Relaxed structures from a DFT study of RuCp2 adsorbed on β-Si3N4(0001) with 6.0 Cl and 6.0 NH per nm²

They can include metastable forms and reference structures, such as a clean host or a free molecule. Learned potentials proposed many of the starting structures, and made any amorphous part.

A slab (C10Cl9H37N60RuSi45), relaxed in r2SCAN+rVV10 with the first 60 atoms held:
162
Lattice="13.1581 0 0 -6.5791 11.3953 0 0 0 30" pbc="T T F"
H 10.907 0.976 5
H 6.859 1.361 5
H 1.971 1.461 5
H 4.328 4.775 5
H 0.28 5.159 5
H 8.55 5.26 5
H -2.251 8.573 5
H 6.859 8.957 5
H 1.971 9.058 5
H 4.546 1.866 5.36
H -0.657 2.727 5.36
H 9.268 3.005 5.359
H -2.033 5.664 5.36
H 5.922 6.525 5.36
H 2.689 6.803 5.359
H 4.546 9.463 5.36
H -0.657 10.323 5.36
H -3.89 10.602 5.359
N 8.772 0 6.197
Si 10.487 0.212 6.197
Si 7.731 1.379 6.197
Si 1.52 2.207 6.197
N -0.203 2.392 6.197
N 4.609 2.426 6.197
N 8.752 2.779 6.197
N 2.193 3.798 6.197
Si 3.908 4.011 6.197
Si 1.152 5.177 6.197
Si 8.099 6.006 6.197
N -1.97 6.225 6.197
N 6.376 6.191 6.197
N 2.173 6.577 6.197
N -4.386 7.597 6.197
Si -2.672 7.809 6.197
Si 7.731 8.975 6.197
Si 1.52 9.804 6.197
N -0.203 9.989 6.197
N 4.609 10.023 6.197
N -4.406 10.375 6.197
N 4.386 0 7.649
N 10.985 1.02 7.649
N 1.97 1.372 7.649
N 6.782 1.406 7.649
Si 5.059 1.591 7.649
Si -1.152 2.42 7.649
Si 9.251 3.586 7.649
N -2.193 3.799 7.649
N 4.406 4.818 7.649
N 0.203 5.205 7.649
N 8.549 5.171 7.649
Si -1.52 5.389 7.649
Si 5.427 6.218 7.649
Si 2.672 7.384 7.649
N 4.386 7.597 7.649
N -2.173 8.617 7.649
N 1.97 8.969 7.649
N 6.782 9.003 7.649
Si 5.059 9.188 7.649
Si -1.152 10.017 7.649
Si -3.908 11.183 7.649
N 8.772 0 9.105
Si 10.488 0.205 9.099
Si 7.736 1.384 9.099
Si 1.513 2.209 9.097
N -0.214 2.389 9.097
N 4.618 2.418 9.099
N 8.754 2.789 9.097
N 2.193 3.799 9.104
Si 3.909 4.003 9.098
Si 1.157 5.183 9.098
Si 8.092 6.008 9.098
N -1.962 6.217 9.097
N 6.365 6.187 9.098
N 2.176 6.588 9.098
N -4.386 7.597 9.105
Si -2.669 7.803 9.098
Si 7.736 8.981 9.098
Si 1.512 9.806 9.099
N -0.215 9.985 9.099
N 4.618 10.015 9.098
N -4.403 10.387 9.099
N 1.983 1.384 10.549
N 0.207 5.189 10.55
N 10.97 1.025 10.551
N 6.787 1.39 10.552
Si 5.07 1.587 10.559
Si -1.161 2.413 10.555
Si 9.249 3.596 10.556
N -2.193 3.798 10.643
N 4.389 4.824 10.55
N 8.562 5.182 10.55
Si -1.51 5.385 10.555
Si 5.419 6.211 10.557
Si 2.669 7.396 10.558
N 4.386 7.597 10.648
N -2.189 8.621 10.552
N 1.983 8.981 10.552
N 6.786 8.984 10.55
Si 5.07 9.184 10.557
Si -1.16 10.01 10.56
Si -3.91 11.194 10.559
N 4.386 0 10.651
N -0.142 2.397 11.918
N 4.579 2.481 11.924
N 8.726 2.725 11.921
N 6.437 6.188 11.923
N -2.002 6.274 11.921
N 2.14 6.526 11.924
N -0.141 9.988 11.925
N 4.58 10.077 11.923
N -4.441 10.323 11.926
Si 10.467 0.22 11.994
Si 7.737 1.358 11.995
Si 1.536 2.226 11.989
Si 3.885 4.018 11.992
Si 1.156 5.156 11.991
Si 8.116 6.019 11.993
Si -2.693 7.812 11.992
Si 7.736 8.95 11.991
Si 1.538 9.821 11.995
N 8.774 0.001 12.06
N 2.193 3.802 12.055
N -4.386 7.595 12.059
H 4.59 1.957 12.79
H -0.6 2.653 12.784
H 9.181 2.99 12.785
H -2.002 5.746 12.784
H 5.98 6.453 12.786
H 2.591 6.795 12.789
H 4.573 9.547 12.785
H -0.595 10.259 12.789
H -3.996 10.595 12.793
Cl 10.977 1.092 13.8
Cl 2.041 1.363 13.792
Cl 6.729 1.354 13.796
Cl 4.386 4.892 13.801
Cl 0.146 5.148 13.798
Cl 8.626 5.147 13.797
Cl -2.187 8.676 13.801
Cl 2.049 8.948 13.799
Cl 6.72 8.932 13.796
H -2.395 11.235 14.994
H -6.011 11.063 15.65
H 4.2 2.377 15.917
C 4.34 0.142 16.018
C 4.35 1.485 16.506
H 0.638 2.194 16.582
C -5.817 11.355 16.669
H -1.938 9.583 17.071
C -1.996 10.66 17.118
C 0.795 1.299 17.165
Ru 2.746 0.38 17.481
H 7.639 9.396 17.71
C -5.56 10.473 17.762
C 4.601 1.437 17.912
C 4.744 0.066 18.29
C 1.069 1.245 18.566
H 4.673 2.287 18.571
C -5.37 11.267 18.935
H 1.154 2.091 19.229
H -1.636 11.096 19.285
H -5.162 10.895 19.927

A slab (C10Cl9H37N60RuSi45), relaxed in r2SCAN+rVV10 with the first 60 atoms held:
162
Lattice="13.1581 0 0 -6.5791 11.3953 0 0 0 30" pbc="T T F"
H 10.907 0.976 5
H 6.859 1.361 5
H 1.971 1.461 5
H 4.328 4.775 5
H 0.28 5.159 5
H 8.55 5.26 5
H -2.251 8.573 5
H 6.859 8.957 5
H 1.971 9.058 5
H 4.546 1.866 5.36
H -0.657 2.727 5.36
H 9.268 3.005 5.359
H -2.033 5.664 5.36
H 5.922 6.525 5.36
H 2.689 6.803 5.359
H 4.546 9.463 5.36
H -0.657 10.323 5.36
H -3.89 10.602 5.359
N 8.772 0 6.197
Si 10.487 0.212 6.197
Si 7.731 1.379 6.197
Si 1.52 2.207 6.197
N -0.203 2.392 6.197
N 4.609 2.426 6.197
N 8.752 2.779 6.197
N 2.193 3.798 6.197
Si 3.908 4.011 6.197
Si 1.152 5.177 6.197
Si 8.099 6.006 6.197
N -1.97 6.225 6.197
N 6.376 6.191 6.197
N 2.173 6.577 6.197
N -4.386 7.597 6.197
Si -2.672 7.809 6.197
Si 7.731 8.975 6.197
Si 1.52 9.804 6.197
N -0.203 9.989 6.197
N 4.609 10.023 6.197
N -4.406 10.375 6.197
N 4.386 0 7.649
N 10.985 1.02 7.649
N 1.97 1.372 7.649
N 6.782 1.406 7.649
Si 5.059 1.591 7.649
Si -1.152 2.42 7.649
Si 9.251 3.586 7.649
N -2.193 3.799 7.649
N 4.406 4.818 7.649
N 0.203 5.205 7.649
N 8.549 5.171 7.649
Si -1.52 5.389 7.649
Si 5.427 6.218 7.649
Si 2.672 7.384 7.649
N 4.386 7.597 7.649
N -2.173 8.617 7.649
N 1.97 8.969 7.649
N 6.782 9.003 7.649
Si 5.059 9.188 7.649
Si -1.152 10.017 7.649
Si -3.908 11.183 7.649
N 8.772 0 9.103
Si 10.488 0.205 9.096
Si 7.736 1.384 9.098
Si 1.513 2.209 9.098
N -0.215 2.389 9.099
N 4.617 2.418 9.098
N 8.755 2.79 9.098
N 2.193 3.799 9.105
Si 3.909 4.004 9.098
Si 1.156 5.182 9.098
Si 8.092 6.007 9.099
N -1.961 6.217 9.099
N 6.365 6.186 9.098
N 2.175 6.587 9.097
N -4.386 7.597 9.105
Si -2.67 7.802 9.099
Si 7.736 8.98 9.098
Si 1.512 9.806 9.098
N -0.215 9.985 9.098
N 4.617 10.015 9.097
N -4.404 10.387 9.098
N 10.967 1.026 10.547
N 1.984 1.384 10.55
N 1.982 8.979 10.55
N 4.386 0 10.648
N 6.785 1.389 10.55
Si 5.069 1.587 10.557
Si -1.161 2.412 10.559
Si 9.248 3.597 10.559
N 4.39 4.824 10.551
N 0.207 5.188 10.552
N 8.562 5.183 10.552
Si -1.51 5.386 10.56
Si 5.419 6.211 10.557
Si 2.671 7.395 10.556
N 4.386 7.596 10.644
N -2.191 8.622 10.552
N 6.786 8.987 10.551
Si 5.069 9.183 10.555
Si -1.161 10.009 10.558
Si -3.91 11.193 10.557
N -2.193 3.798 10.65
N -0.141 2.388 11.925
N 4.579 2.48 11.923
N 8.72 2.725 11.923
N 6.436 6.192 11.922
N -2.001 6.279 11.925
N 2.145 6.525 11.921
N -0.143 9.985 11.923
N 4.575 10.074 11.917
N -4.438 10.323 11.922
Si 10.462 0.217 11.986
Si 7.735 1.355 11.991
Si 1.538 2.224 11.991
Si 3.887 4.019 11.993
Si 1.158 5.157 11.992
Si 8.115 6.021 11.996
Si -2.695 7.817 11.995
Si 7.733 8.954 11.994
Si 1.536 9.818 11.991
N 2.194 3.8 12.059
N -4.388 7.598 12.061
N 2.189 11.393 12.053
H 4.579 1.952 12.786
H -0.599 2.64 12.792
H 9.171 2.993 12.789
H -2.008 5.751 12.788
H 5.978 6.454 12.786
H 2.603 6.788 12.784
H 4.579 9.549 12.783
H -0.602 10.241 12.789
H -3.975 10.581 12.785
Cl 10.956 1.087 13.786
Cl 2.058 1.353 13.796
Cl 6.728 1.351 13.8
Cl 4.387 4.896 13.798
Cl 8.626 5.148 13.797
Cl 0.155 5.161 13.801
Cl -2.196 8.697 13.799
Cl 2.05 8.949 13.798
Cl 6.723 8.959 13.8
H -1.913 3.652 15.07
H -0.012 0.54 15.627
H 8.986 2.398 15.863
C 10.876 3.585 16.081
H 4.285 10.723 16.393
C 9.68 2.924 16.5
C 12.753 0.507 16.63
C 4.967 11.257 17.038
C -1.661 4.157 17.233
H -0.743 4.725 17.243
Ru 11.392 1.992 17.475
C 0.196 1.092 17.786
H 1.12 1.648 17.806
C 9.563 3.09 17.915
C 11.402 0.044 18.447
C 10.685 3.85 18.367
H 8.764 2.71 18.532
C 12.52 0.805 18.91
H 4.015 11.066 19.056
H -2.276 4.143 19.386
H -0.456 1.108 19.929

A slab (C10Cl9H37N60RuSi45), relaxed in r2SCAN+rVV10 with the first 60 atoms held:
162
Lattice="13.1581 0 0 -6.5791 11.3953 0 0 0 30" pbc="T T F"
H 10.907 0.976 5
H 6.859 1.361 5
H 1.971 1.461 5
H 4.328 4.775 5
H 0.28 5.159 5
H 8.55 5.26 5
H -2.251 8.573 5
H 6.859 8.957 5
H 1.971 9.058 5
H 4.546 1.866 5.36
H -0.657 2.727 5.36
H 9.268 3.005 5.359
H -2.033 5.664 5.36
H 5.922 6.525 5.36
H 2.689 6.803 5.359
H 4.546 9.463 5.36
H -0.657 10.323 5.36
H -3.89 10.602 5.359
N 8.772 0 6.197
Si 10.487 0.212 6.197
Si 7.731 1.379 6.197
Si 1.52 2.207 6.197
N -0.203 2.392 6.197
N 4.609 2.426 6.197
N 8.752 2.779 6.197
N 2.193 3.798 6.197
Si 3.908 4.011 6.197
Si 1.152 5.177 6.197
Si 8.099 6.006 6.197
N -1.97 6.225 6.197
N 6.376 6.191 6.197
N 2.173 6.577 6.197
N -4.386 7.597 6.197
Si -2.672 7.809 6.197
Si 7.731 8.975 6.197
Si 1.52 9.804 6.197
N -0.203 9.989 6.197
N 4.609 10.023 6.197
N -4.406 10.375 6.197
N 4.386 0 7.649
N 10.985 1.02 7.649
N 1.97 1.372 7.649
N 6.782 1.406 7.649
Si 5.059 1.591 7.649
Si -1.152 2.42 7.649
Si 9.251 3.586 7.649
N -2.193 3.799 7.649
N 4.406 4.818 7.649
N 0.203 5.205 7.649
N 8.549 5.171 7.649
Si -1.52 5.389 7.649
Si 5.427 6.218 7.649
Si 2.672 7.384 7.649
N 4.386 7.597 7.649
N -2.173 8.617 7.649
N 1.97 8.969 7.649
N 6.782 9.003 7.649
Si 5.059 9.188 7.649
Si -1.152 10.017 7.649
Si -3.908 11.183 7.649
N 8.772 0 9.104
Si 10.489 0.205 9.098
Si 7.736 1.383 9.097
Si 1.513 2.209 9.098
N -0.214 2.388 9.097
N 4.617 2.418 9.099
N 8.755 2.789 9.096
N 2.193 3.798 9.104
Si 3.909 4.003 9.098
Si 1.157 5.182 9.098
Si 8.091 6.008 9.098
N -1.962 6.217 9.097
N 6.364 6.187 9.098
N 2.176 6.588 9.098
N -4.386 7.597 9.104
Si -2.669 7.803 9.099
Si 7.736 8.981 9.099
Si 1.512 9.806 9.098
N -0.215 9.986 9.099
N 4.618 10.015 9.098
N -4.403 10.387 9.099
N 10.97 1.025 10.549
N 6.787 1.389 10.549
N 1.982 1.384 10.552
Si 5.071 1.588 10.56
Si -1.161 2.413 10.555
Si 9.25 3.597 10.554
N -2.192 3.798 10.642
N 4.388 4.824 10.55
N 0.207 5.189 10.55
N 8.561 5.181 10.55
Si -1.51 5.385 10.556
Si 5.419 6.211 10.557
Si 2.67 7.395 10.557
N 4.386 7.597 10.648
N -2.19 8.621 10.552
N 1.983 8.98 10.551
N 6.786 8.986 10.551
Si 5.07 9.184 10.558
Si -1.161 10.009 10.559
Si -3.909 11.193 10.56
N 4.386 0 10.651
N -0.145 2.394 11.921
N 4.583 2.483 11.927
N 8.728 2.724 11.917
N 6.436 6.188 11.923
N -2.003 6.274 11.921
N 2.14 6.525 11.923
N -0.141 9.988 11.924
N 4.582 10.077 11.923
N -4.438 10.322 11.925
Si 10.467 0.219 11.991
Si 7.74 1.356 11.989
Si 1.533 2.224 11.992
Si 3.884 4.019 11.992
Si 1.155 5.155 11.993
Si 8.115 6.018 11.993
Si -2.693 7.814 11.995
Si 7.736 8.951 11.994
Si 1.538 9.82 11.992
N 2.192 3.799 12.058
N 8.771 7.594 12.059
N 2.197 11.393 12.054
H 4.598 1.963 12.795
H -0.602 2.657 12.784
H 9.177 2.994 12.783
H -1.998 5.748 12.786
H 5.981 6.458 12.785
H 2.598 6.788 12.787
H 4.59 9.552 12.789
H -0.6 10.239 12.791
H -3.979 10.581 12.79
Cl 10.964 1.098 13.798
Cl 2.031 1.355 13.801
Cl 6.746 1.356 13.794
Cl 4.376 4.906 13.797
Cl 0.144 5.149 13.797
Cl 8.616 5.142 13.8
Cl -2.193 8.687 13.796
Cl 2.045 8.949 13.801
Cl 6.724 8.942 13.798
H 4.383 0.224 14.956
H 6.039 3.45 15.645
H 0.016 10.408 15.921
C -2.025 11.335 15.981
C -0.855 10.691 16.492
C 6.122 3.155 16.679
H 8.144 2.194 16.764
H 2.664 0.584 16.996
C 3.64 0.128 17.062
C 7.24 2.494 17.273
Ru 5.479 1.224 17.475
H 4.184 3.846 17.561
C 5.142 3.368 17.696
C -1.048 10.483 17.892
C -2.334 10.997 18.244
H -0.346 10.016 18.566
C 6.952 2.301 18.66
C 5.655 2.841 18.921
H -2.771 10.988 19.23
H 7.601 1.832 19.383
H 5.152 2.85 19.876

A slab (C10Cl9H37N60RuSi45), relaxed in r2SCAN+rVV10 with the first 60 atoms held:
162
Lattice="13.1581 0 0 -6.5791 11.3953 0 0 0 30" pbc="T T F"
H 10.907 0.976 5
H 6.859 1.361 5
H 1.971 1.461 5
H 4.328 4.775 5
H 0.28 5.159 5
H 8.55 5.26 5
H -2.251 8.573 5
H 6.859 8.957 5
H 1.971 9.058 5
H 4.546 1.866 5.36
H -0.657 2.727 5.36
H 9.268 3.005 5.359
H -2.033 5.664 5.36
H 5.922 6.525 5.36
H 2.689 6.803 5.359
H 4.546 9.463 5.36
H -0.657 10.323 5.36
H -3.89 10.602 5.359
N 8.772 0 6.197
Si 10.487 0.212 6.197
Si 7.731 1.379 6.197
Si 1.52 2.207 6.197
N -0.203 2.392 6.197
N 4.609 2.426 6.197
N 8.752 2.779 6.197
N 2.193 3.798 6.197
Si 3.908 4.011 6.197
Si 1.152 5.177 6.197
Si 8.099 6.006 6.197
N -1.97 6.225 6.197
N 6.376 6.191 6.197
N 2.173 6.577 6.197
N -4.386 7.597 6.197
Si -2.672 7.809 6.197
Si 7.731 8.975 6.197
Si 1.52 9.804 6.197
N -0.203 9.989 6.197
N 4.609 10.023 6.197
N -4.406 10.375 6.197
N 4.386 0 7.649
N 10.985 1.02 7.649
N 1.97 1.372 7.649
N 6.782 1.406 7.649
Si 5.059 1.591 7.649
Si -1.152 2.42 7.649
Si 9.251 3.586 7.649
N -2.193 3.799 7.649
N 4.406 4.818 7.649
N 0.203 5.205 7.649
N 8.549 5.171 7.649
Si -1.52 5.389 7.649
Si 5.427 6.218 7.649
Si 2.672 7.384 7.649
N 4.386 7.597 7.649
N -2.173 8.617 7.649
N 1.97 8.969 7.649
N 6.782 9.003 7.649
Si 5.059 9.188 7.649
Si -1.152 10.017 7.649
Si -3.908 11.183 7.649
N 8.772 0 9.103
Si 10.489 0.205 9.098
Si 7.736 1.384 9.097
Si 1.512 2.209 9.098
N -0.214 2.389 9.097
N 4.617 2.418 9.1
N 8.755 2.79 9.097
N 2.193 3.798 9.105
Si 3.909 4.003 9.098
Si 1.157 5.182 9.098
Si 8.092 6.008 9.099
N -1.962 6.218 9.097
N 6.364 6.187 9.098
N 2.176 6.588 9.098
N -4.386 7.597 9.105
Si -2.669 7.803 9.099
Si 7.736 8.981 9.099
Si 1.512 9.806 9.098
N -0.215 9.986 9.099
N 4.618 10.015 9.098
N -4.403 10.387 9.099
N 10.97 1.025 10.549
N 6.787 1.388 10.548
N 4.387 4.825 10.55
N 0.206 5.188 10.55
N 1.984 8.98 10.55
N 1.982 1.384 10.552
Si 5.071 1.588 10.56
Si -1.162 2.414 10.555
Si 9.248 3.598 10.556
N -2.194 3.799 10.644
N 8.56 5.182 10.551
Si -1.511 5.386 10.557
Si 5.419 6.212 10.558
Si 2.67 7.395 10.557
N 4.386 7.597 10.648
N -2.19 8.622 10.552
N 6.787 8.986 10.552
Si 5.071 9.184 10.558
Si -1.16 10.01 10.559
Si -3.91 11.194 10.56
N 4.386 0.001 10.653
N -0.146 2.396 11.92
N 4.584 2.485 11.927
N 8.725 2.724 11.919
N 6.436 6.189 11.923
N -2.002 6.276 11.922
N 2.138 6.526 11.922
N -0.14 9.987 11.923
N 4.584 10.077 11.924
N -4.438 10.323 11.926
Si 10.468 0.219 11.991
Si 7.741 1.353 11.987
Si 1.532 2.224 11.992
Si 3.883 4.021 11.991
Si 1.154 5.156 11.992
Si 8.115 6.019 11.995
Si -2.693 7.816 11.996
Si 7.736 8.952 11.995
Si 1.538 9.819 11.991
N 2.191 3.799 12.057
N -4.386 7.595 12.062
N 2.198 11.392 12.053
H 4.6 1.966 12.796
H -0.604 2.656 12.784
H 9.175 2.992 12.785
H -2 5.749 12.786
H 5.981 6.461 12.785
H 2.594 6.791 12.787
H 4.592 9.552 12.789
H -0.598 10.241 12.79
H -3.978 10.581 12.79
Cl 10.965 1.099 13.797
Cl 6.742 1.341 13.789
Cl 2.024 1.357 13.801
Cl 4.369 4.916 13.793
Cl 0.145 5.149 13.797
Cl 8.616 5.142 13.8
Cl -2.192 8.692 13.797
Cl 2.047 8.949 13.8
Cl 6.725 8.945 13.8
H 4.348 0.272 14.929
H 6.071 3.507 15.536
C 4.445 0.055 15.981
H -0.185 10.348 16.088
H 8.116 2.119 16.608
C 6.169 3.225 16.572
C -1.051 10.748 16.594
H 2.577 0.936 16.847
C 3.504 0.403 16.997
C 7.256 2.495 17.142
Ru 5.415 1.362 17.432
H 4.32 4.077 17.505
C 5.244 3.53 17.616
C -1.326 10.66 17.994
C -2.575 11.309 18.242
C 7.005 2.351 18.541
H -0.7 10.183 18.732
C 5.761 2.991 18.835
H 3.522 0.014 19.202
H 7.644 1.85 19.252
H 5.296 3.058 19.806

A slab (C10Cl9H37N60RuSi45), relaxed in r2SCAN+rVV10 with the first 60 atoms held:
162
Lattice="13.1581 0 0 -6.5791 11.3953 0 0 0 30" pbc="T T F"
H 10.907 0.976 5
H 6.859 1.361 5
H 1.971 1.461 5
H 4.328 4.775 5
H 0.28 5.159 5
H 8.55 5.26 5
H -2.251 8.573 5
H 6.859 8.957 5
H 1.971 9.058 5
H 4.546 1.866 5.36
H -0.657 2.727 5.36
H 9.268 3.005 5.359
H -2.033 5.664 5.36
H 5.922 6.525 5.36
H 2.689 6.803 5.359
H 4.546 9.463 5.36
H -0.657 10.323 5.36
H -3.89 10.602 5.359
N 8.772 0 6.197
Si 10.487 0.212 6.197
Si 7.731 1.379 6.197
Si 1.52 2.207 6.197
N -0.203 2.392 6.197
N 4.609 2.426 6.197
N 8.752 2.779 6.197
N 2.193 3.798 6.197
Si 3.908 4.011 6.197
Si 1.152 5.177 6.197
Si 8.099 6.006 6.197
N -1.97 6.225 6.197
N 6.376 6.191 6.197
N 2.173 6.577 6.197
N -4.386 7.597 6.197
Si -2.672 7.809 6.197
Si 7.731 8.975 6.197
Si 1.52 9.804 6.197
N -0.203 9.989 6.197
N 4.609 10.023 6.197
N -4.406 10.375 6.197
N 4.386 0 7.649
N 10.985 1.02 7.649
N 1.97 1.372 7.649
N 6.782 1.406 7.649
Si 5.059 1.591 7.649
Si -1.152 2.42 7.649
Si 9.251 3.586 7.649
N -2.193 3.799 7.649
N 4.406 4.818 7.649
N 0.203 5.205 7.649
N 8.549 5.171 7.649
Si -1.52 5.389 7.649
Si 5.427 6.218 7.649
Si 2.672 7.384 7.649
N 4.386 7.597 7.649
N -2.173 8.617 7.649
N 1.97 8.969 7.649
N 6.782 9.003 7.649
Si 5.059 9.188 7.649
Si -1.152 10.017 7.649
Si -3.908 11.183 7.649
N 8.772 0 9.105
Si 10.488 0.205 9.098
Si 7.735 1.383 9.098
Si 1.512 2.21 9.096
N -0.215 2.389 9.096
N 4.618 2.418 9.098
N 8.754 2.789 9.097
N 2.193 3.799 9.104
Si 3.909 4.003 9.098
Si 1.157 5.182 9.098
Si 8.091 6.008 9.098
N -1.962 6.217 9.098
N 6.364 6.187 9.098
N 2.176 6.588 9.098
N -4.386 7.597 9.105
Si -2.669 7.803 9.099
Si 7.736 8.98 9.098
Si 1.512 9.806 9.099
N -0.215 9.986 9.099
N 4.617 10.016 9.098
N -4.403 10.386 9.097
N 10.968 1.026 10.55
N 1.982 1.383 10.545
N 4.386 0 10.648
N 6.786 1.389 10.552
Si 5.069 1.587 10.558
Si -1.162 2.415 10.555
Si 9.248 3.597 10.556
N -2.195 3.8 10.644
N 4.39 4.824 10.55
N 0.207 5.188 10.55
N 8.56 5.182 10.551
Si -1.51 5.386 10.557
Si 5.419 6.211 10.557
Si 2.669 7.395 10.558
N 4.386 7.597 10.649
N -2.189 8.621 10.551
N 1.984 8.981 10.551
N 6.785 8.986 10.55
Si 5.069 9.184 10.557
Si -1.16 10.009 10.559
Si -3.91 11.194 10.556
N -0.143 2.398 11.916
N 4.579 2.479 11.923
N 8.723 2.725 11.922
N 6.437 6.191 11.922
N -2 6.277 11.923
N 2.141 6.522 11.923
N -0.141 9.989 11.923
N 4.579 10.078 11.922
N -4.436 10.32 11.921
Si 10.466 0.221 11.992
Si 7.736 1.356 11.993
Si 1.535 2.22 11.987
Si 3.885 4.017 11.991
Si 1.155 5.152 11.993
Si 8.116 6.02 11.993
Si -2.691 7.816 11.995
Si 7.737 8.951 11.99
Si 1.538 9.819 11.994
N 8.773 0.001 12.062
N 2.193 3.797 12.058
N -4.386 7.596 12.059
H 4.576 1.952 12.787
H -0.598 2.66 12.782
H 9.179 2.99 12.785
H -1.992 5.752 12.788
H 5.981 6.459 12.785
H 2.593 6.79 12.788
H 4.571 9.548 12.785
H -0.6 10.237 12.791
H -3.975 10.582 12.783
Cl 10.972 1.1 13.797
Cl 2.033 1.342 13.781
Cl 6.728 1.358 13.8
Cl 4.392 4.895 13.796
Cl 0.149 5.143 13.801
Cl 8.624 5.146 13.797
Cl -2.197 8.697 13.796
Cl 2.048 8.945 13.797
Cl 6.721 8.948 13.796
H 4.386 0.286 15.22
H -4.491 10.349 15.722
H 2.655 3.488 15.774
H 0.372 2.132 16.239
C -2.537 11.349 16.187
C -3.753 10.646 16.452
C 2.321 3.12 16.732
C 1.11 2.404 16.979
C 4.731 0.13 17.426
Ru 2.804 1.145 17.529
H 5.684 0.62 17.556
C -3.815 10.387 17.855
C 3.007 3.27 17.976
H 3.952 3.769 18.122
C 1.047 2.111 18.376
H -4.608 9.868 18.369
C -2.638 10.931 18.457
H 0.251 1.583 18.878
C 2.22 2.646 18.992
H -2.389 10.895 19.506
H 2.468 2.591 20.041

A slab (C10Cl9H37N60RuSi45), relaxed in r2SCAN+rVV10 with the first 60 atoms held:
162
Lattice="13.1581 0 0 -6.5791 11.3953 0 0 0 30" pbc="T T F"
H 10.907 0.976 5
H 6.859 1.361 5
H 1.971 1.461 5
H 4.328 4.775 5
H 0.28 5.159 5
H 8.55 5.26 5
H -2.251 8.573 5
H 6.859 8.957 5
H 1.971 9.058 5
H 4.546 1.866 5.36
H -0.657 2.727 5.36
H 9.268 3.005 5.359
H -2.033 5.664 5.36
H 5.922 6.525 5.36
H 2.689 6.803 5.359
H 4.546 9.463 5.36
H -0.657 10.323 5.36
H -3.89 10.602 5.359
N 8.772 0 6.197
Si 10.487 0.212 6.197
Si 7.731 1.379 6.197
Si 1.52 2.207 6.197
N -0.203 2.392 6.197
N 4.609 2.426 6.197
N 8.752 2.779 6.197
N 2.193 3.798 6.197
Si 3.908 4.011 6.197
Si 1.152 5.177 6.197
Si 8.099 6.006 6.197
N -1.97 6.225 6.197
N 6.376 6.191 6.197
N 2.173 6.577 6.197
N -4.386 7.597 6.197
Si -2.672 7.809 6.197
Si 7.731 8.975 6.197
Si 1.52 9.804 6.197
N -0.203 9.989 6.197
N 4.609 10.023 6.197
N -4.406 10.375 6.197
N 4.386 0 7.649
N 10.985 1.02 7.649
N 1.97 1.372 7.649
N 6.782 1.406 7.649
Si 5.059 1.591 7.649
Si -1.152 2.42 7.649
Si 9.251 3.586 7.649
N -2.193 3.799 7.649
N 4.406 4.818 7.649
N 0.203 5.205 7.649
N 8.549 5.171 7.649
Si -1.52 5.389 7.649
Si 5.427 6.218 7.649
Si 2.672 7.384 7.649
N 4.386 7.597 7.649
N -2.173 8.617 7.649
N 1.97 8.969 7.649
N 6.782 9.003 7.649
Si 5.059 9.188 7.649
Si -1.152 10.017 7.649
Si -3.908 11.183 7.649
N 8.772 0 9.104
Si 10.488 0.205 9.098
Si 7.735 1.384 9.098
Si 1.513 2.209 9.099
N -0.214 2.389 9.096
N 4.618 2.418 9.099
N 8.753 2.79 9.097
N 2.193 3.798 9.104
Si 3.91 4.003 9.099
Si 1.157 5.182 9.098
Si 8.091 6.008 9.098
N -1.962 6.218 9.096
N 6.364 6.187 9.098
N 2.176 6.588 9.097
N -4.386 7.597 9.104
Si -2.669 7.803 9.098
Si 7.736 8.981 9.098
Si 1.512 9.806 9.097
N -0.215 9.986 9.099
N 4.618 10.015 9.098
N -4.403 10.387 9.099
N 10.969 1.026 10.549
N 0.206 5.19 10.55
N 1.985 8.981 10.548
N 1.981 1.384 10.552
N 6.786 1.389 10.552
Si 5.07 1.587 10.56
Si -1.163 2.415 10.553
Si 9.248 3.598 10.555
N 10.963 3.799 10.64
N 4.39 4.822 10.552
N 8.559 5.182 10.55
Si -1.51 5.384 10.554
Si 5.418 6.21 10.558
Si 2.67 7.395 10.556
N 4.387 7.597 10.648
N -2.189 8.621 10.552
N 6.787 8.986 10.552
Si 5.071 9.184 10.557
Si -1.16 10.008 10.56
Si -3.91 11.195 10.56
N 4.387 0 10.651
N -0.148 2.402 11.918
N 4.579 2.478 11.927
N 8.725 2.726 11.92
N 6.436 6.189 11.924
N -2.006 6.272 11.918
N 2.142 6.525 11.921
N -0.139 9.985 11.926
N 4.582 10.078 11.922
N -4.435 10.322 11.925
Si 10.467 0.22 11.992
Si 7.739 1.358 11.991
Si 1.529 2.225 11.994
Si 3.884 4.017 11.995
Si 1.155 5.156 11.992
Si 8.115 6.02 11.992
Si -2.694 7.811 11.991
Si 7.737 8.953 11.994
Si 1.541 9.82 11.989
N 8.775 0 12.057
N 2.191 3.8 12.057
N 8.771 7.596 12.059
H 4.574 1.951 12.791
H -0.606 2.656 12.783
H 9.181 2.991 12.784
H -2 5.746 12.782
H 5.978 6.45 12.788
H 2.604 6.784 12.784
H 4.582 9.55 12.786
H -0.594 10.239 12.794
H -3.999 10.603 12.795
Cl 10.967 1.097 13.798
Cl 2.015 1.359 13.798
Cl 6.742 1.353 13.801
Cl 4.384 4.895 13.8
Cl 8.626 5.148 13.798
Cl 0.146 5.159 13.798
Cl -2.183 8.666 13.8
Cl 2.068 8.947 13.789
Cl 6.729 8.951 13.801
H -2.135 11.331 14.81
H 0.006 8.397 15.779
C 4.213 0.042 15.857
H -3.824 9.774 16.223
H 5.439 1.817 16.466
H 1.498 10.54 16.457
C -3.261 10.612 16.605
C 4.742 1.038 16.733
C 0.059 8.85 16.757
C 0.851 9.983 17.117
Ru -1.254 10.455 17.44
C -0.646 8.415 17.919
C -3.277 11.095 17.95
C 4.181 0.822 18.029
H -1.328 7.58 17.971
C 0.636 10.246 18.505
H -3.853 10.683 18.763
H 4.385 1.407 18.912
C -0.289 9.276 19.001
H 1.093 11.037 19.079
H -0.654 9.207 20.014
